With HSE, we obtain for cubic LiTaIrAl (F-43m) a ΔEf of -0.83 eV/atom.